potarite (PdHg) (P4/mmm); LDA; DOS within ~0.2 eV of EF 0.266 states/eV per atom; Fermi-surface average of vF 10.11 10⁵ m/s